Calculated properties

CdMg4Te5 (space group P3m1)
functional: r²SCAN+rVV10
net magnetic moment: 0.00 μB/atom

BrClTl (120) (space group Fmm2)
functional: r2SCAN
surface energy: 0.07 J/m2